Computed values

Q: What does DD-RSH-CAM give for Zn replacing Al (Zn_Al) in ordered AlSb₀.₅As₀.₅ [P4̄m2, no. 115] (chemically ordered alloy) (remark: this charge state isn't settled)?
A: The nearest-neighbour Zn–As distance, charge state +1 is 2.46 angstrom and the displacement of Zn from the lattice site in charge state +1 is 0.20 angstrom.